Q: What does HSE06 (VASP, unrelaxed, cutoff ev: 420, datasets: semicore, k points: 2) give for a-Ti0.50(Si,Ge)0.50/Si0.5Ge0.5 contact sample no. 6 with P_Ge at film site no. 6 (5 Ti + 2 Si coordination)?
A: The segregation energy ΔE_seg vs. bulk is -1.20 eV and the electron Schottky barrier shift ΔφBn is -0.054 eV.

Task: estimate the HSE06+SOC result for a-Ti0.50Si0.50/Si interface model 26 with B_Si in plane 2 (site 1, 4 Si in the first shell).
Answer: segregation energy ΔE_seg vs. bulk -0.83 eV and electron Schottky barrier shift ΔφBn 0.162 eV

Task: estimate the HSE06+SOC result for P substituting for Si on the film side of the interface between Si and amorphous Ti0.50Si0.50 (sample 14, site 11, coordinated by 8 Ti and 1 Si).
Answer: segregation energy ΔE_seg vs. bulk -1.35 eV and electron Schottky barrier shift ΔφBn -0.023 eV

Task: estimate the r²SCAN (VASP, unrelaxed, k points: 4) result for a-Ti0.50Si0.50/Si interface model 14 with As_Si in plane 3 (site 4, 4 Si in the first shell).
Answer: segregation energy ΔE_seg vs. bulk -0.65 eV and electron Schottky barrier shift ΔφBn -0.247 eV